First-principles data

compound; functional; remark; density [g/cm³]; Young's modulus [GPa]; mean coordination of the cations; mean bond length [Å]; formation energy [eV/atom]
tantalum titanium oxide glass (Ta₀.₇₃Ti₀.₂₇O₂.₃₆₅); r²SCAN+rVV10; a learned potential made the glass; 6.791; 98.9; 5.60; 1.949; -3.09